Formula & Space group & System & Theory & Remark & Result \\
\hline
Au$_{6}$CaGe$_{2}$ & P4/mmm & palladium-for-gold substitution (Pd$_\text{Au}$) (12-fold site), 1 out of 24 & rMS-RPBEl & doubtful: it includes the strain energy of another functional's geometry & energy of substitution -0.1 eV \\
ScKSe$_{2}$ & R3m & - & mBEEF & doubtful: it includes the strain energy of another functional's geometry & formation energy per atom -1.8 eV per atom \\
Cd$_{5}$PbSe$_{6}$ & R3 & neutral missing selenium atom (V$_\text{Se}$) (site 3 of 4), supercell size: 24 atoms & DSH+SOC & - & calculated largest energy gap near the Fermi level 1.551 eV; calculated HOMO-LUMO gap 1.551 eV \\
GaSe & - & Te substituting for Se (site 1 of 3) in a sheet, 1 in 18 & HSEsol & - & calculated largest energy gap near the Fermi level 2.589 eV; calculated HOMO-LUMO gap 2.589 eV \\
LaHS$_{2}$ & P2$_{1}$/m & - & HSEsol & - & calculated energy gap 3.1 eV \\
GaY$_{2}$Te & Cmcm & (001) surface plane, 4.1-Å-thick slab & HISS & - & near-Fermi-level density of states (DOS, window half-width ≈ 0.2 eV) 0.476 states/eV per atom \\
CuZr$_{2}$P & Amm2 & palladium-for-copper substitution (Pd$_\text{Cu}$), 1 out of 7 & HSE06 & - & near-Fermi-level density of states (DOS, window half-width ≈ 0.4 eV) 0.457 states/eV per atom \\
InAgMg$_{2}$Se$_{4}$ & Cm & (010) surface plane, 10.6-Å-thick slab & BLYP & - & valence band maximum below the vacuum level 5.0 eV \\
Li2OsCl6 & R-3 & sheet, 1 layer & r2SCAN+rVV10 & - & net magnetic moment μ 0.2 μ_B/atom \\
Ag5Cu & P4/mmm & neutral Cu vacancy, 24-atom cell & r²SCAN & - & near-Fermi-level density of states (DOS, window half-width ≈ 0.4 eV) 0.269 states/eV per atom \\
Mo$_{5}$Nb$_{3}$CN$_{7}$ & Pm & neutral missing niobium atom (V$_\text{Nb}$) (site 1 of 3), 32-atom supercell, elemental reference states & r2SCAN+D3(BJ)-ATM & doubtful: it includes the strain energy of another functional's geometry & formation enthalpy 2.3 eV \\
D03 triiron silicide & - & cadmium-for-iron substitution (Cd$_\text{Fe}$) (next to 8 Fe), 1 out of 24 & r2SCAN+rVV10 & doubtful & net μ$_{spin}$ per cell 50.64 Bohr magnetons \\